Calculated properties

Compound  Space group  Method  Result
Mg2Al2Se5  P-3m1  HSE  calculated band gap 2.14 eV
Cu2MgSiSe2S2  C2  AMSET without the carriers' screening of phonons (r²SCAN's bands fitted to HSE06's, with spin-orbit coupling)  mobility of holes at 600 K by AMSET 9 cm²/(V s); peak power factor with holes at 600 K by AMSET 18.8 μW/(cm K²); Seebeck coefficient with 10¹⁹ holes per cm³ at 600 K by AMSET 507 μV/K; peak figure of merit with holes at 600 K for an assumed lattice 0.65; mobility of holes at 600 K by AMSET along the second-best axis 10 cm²/(V s); rate at which polar phonons scatter holes in the pure crystal at 600 K 139.9 per ps